Computed values

1. WPt2 (space group Immm, #71): r2SCAN with spin–orbit coupling (remark: not checked against measurements) product of bulk resistivity and electron mean free path for current along a, with constant mean free path 5.20 ×10⁻¹⁶ Ω m², ρλ along the b axis at constant λ 11.8 ×10⁻¹⁶ Ω m², ρ₀λ product along c (constant mean free path approximation) 23.7 ×10⁻¹⁶ Ω m², direction-averaged ρ₀λ product (constant mean free path approximation) 9.39 ×10⁻¹⁶ Ω m²